Simulation summary

* fluorinated (-111)-oriented slab of monoclinic HfO2 with 18.3 × 10¹⁴ fluorine atoms per cm², ligand transfer F* + PCl3 → Cl* + PFCl2, which hands Cl to a top Hf atom (originally bonded to 5 F and 3 O), 1.31 nm² cell: transition-state theory on RPBE//r2SCAN+rVV10 (remark: r2SCAN+rVV10 missed its lab check on barriers; a lower path may exist; the starting site has a lower form; the surface is metastable, as it has a lower form) log10 of the rate of crossing the barrier in s⁻¹ (from the gas at 1 Torr, per free site, 150 °C) -24.1, log10 of the rate of crossing the barrier in s⁻¹ (from the gas at 1 Torr, per free site, 250 °C) -19.4, log10 of the rate of crossing the barrier in s⁻¹ (from the gas at 1 Torr, per free site, 350 °C) -16.2
* β-Si3N4(0001) with 6.0 NH2/nm² and 6.0 NH/nm², band of the less bonded N-H stretch of hydrogen-bonded NH2 bonded to Hf and Si (one mode per cell) at the reacting site after the step N-H* + HfCl4 → N-HfCl3* + HCl, 1.5 nm² cell: r2SCAN+rVV10 (remark: such values missed their lab check in r2SCAN+rVV10; the product may have lower forms) harmonic wavenumber 3473 cm-1, harmonic wavenumber with D in place of H 2543 cm-1